DFT results

r2SCAN+rVV10 run on two-layer CoNiS4 finished: normal stiffness = 239.3 GPa/nm, shear stiffness = 50.5 GPa/nm, gap between the layers' outermost nuclei = 2.221 Å
r2SCAN+rVV10 run on bilayer TaSe2Cl2 finished: normal stiffness = 43.6 GPa/nm, shear stiffness = 12.2 GPa/nm, gap between the layers' outermost nuclei = 2.230 Å
r2SCAN+rVV10 run on bilayer NiSe2 finished: normal stiffness = 113.3 GPa/nm, shear stiffness = 26.9 GPa/nm, gap between the layers' outermost nuclei = 2.550 Å
r2SCAN+rVV10 run on two-layer CuC2NH2Br (remark: this method failed a lab check: normal stiffness) finished: normal stiffness = 47.4 GPa/nm
r2SCAN+rVV10 run on two-layer TaFe2Te2 finished: normal stiffness = 54.0 GPa/nm, gap between the layers' outermost nuclei = 3.403 Å
r2SCAN+rVV10 run on two-layer GeBi2Te4 finished: normal stiffness = 31.3 GPa/nm, shear stiffness = 13.9 GPa/nm, gap between the layers' outermost nuclei = 3.012 Å
r2SCAN+rVV10 run on two-layer BaPSe3 finished: normal stiffness = 61.9 GPa/nm, shear stiffness = 9.6 GPa/nm, gap between the layers' outermost nuclei = 3.129 Å
r2SCAN+rVV10 run on bilayer RhNiTe4 finished: normal stiffness = 93.5 GPa/nm, shear stiffness = 21.2 GPa/nm, gap between the layers' outermost nuclei = 2.639 Å
r2SCAN+rVV10 run on two-layer AlGeTe3 finished: normal stiffness = 39.3 GPa/nm, shear stiffness = 9.0 GPa/nm, gap between the layers' outermost nuclei = 3.643 Å
r2SCAN+rVV10 run on two-layer Bi2Te2S finished: normal stiffness = 34.7 GPa/nm, shear stiffness = 14.2 GPa/nm, gap between the layers' outermost nuclei = 3.158 Å
r2SCAN+rVV10 run on two-layer LiSbO2 (remark: this method failed a lab check: normal stiffness) finished: normal stiffness = 48.0 GPa/nm
r2SCAN+rVV10 run on two-layer YPS4 finished: normal stiffness = 36.2 GPa/nm, shear stiffness = 14.4 GPa/nm, gap between the layers' outermost nuclei = 1.667 Å
r2SCAN+rVV10 run on bilayer Ca(OH)2 (remark: this method failed a lab check: normal stiffness) finished: normal stiffness = 118.3 GPa/nm
r2SCAN+rVV10 run on two-layer ZrTeSe finished: normal stiffness = 56.0 GPa/nm, shear stiffness = 17.8 GPa/nm, gap between the layers' outermost nuclei = 3.184 Å
r2SCAN+rVV10 run on two-layer CdCl(OH) (remark: this method failed a lab check: normal stiffness) finished: normal stiffness = 47.8 GPa/nm
r2SCAN+rVV10 run on bilayer Ta2PdTe6 finished: normal stiffness = 52.9 GPa/nm, shear stiffness = 21.4 GPa/nm, gap between the layers' outermost nuclei = 2.614 Å
r2SCAN+rVV10 run on bilayer CrSe2 finished: normal stiffness = 77.6 GPa/nm, shear stiffness = 32.3 GPa/nm, gap between the layers' outermost nuclei = 2.831 Å
r2SCAN+rVV10 run on two-layer MoCu2S4 finished: normal stiffness = 53.8 GPa/nm, shear stiffness = 18.4 GPa/nm, gap between the layers' outermost nuclei = 2.611 Å
r2SCAN+rVV10 run on two-layer TiTaS4 finished: normal stiffness = 72.4 GPa/nm, shear stiffness = 23.4 GPa/nm, gap between the layers' outermost nuclei = 2.917 Å
r2SCAN+rVV10 run on bilayer CrTe2 finished: normal stiffness = 88.4 GPa/nm, shear stiffness = 22.0 GPa/nm, gap between the layers' outermost nuclei = 2.998 Å
r2SCAN+rVV10 run on two-layer ScOBr (remark: this method failed a lab check: normal stiffness) finished: normal stiffness = 38.7 GPa/nm
r2SCAN+rVV10 run on two-layer SnCPH3O3 (remark: this method failed a lab check: normal stiffness) finished: normal stiffness = 36.2 GPa/nm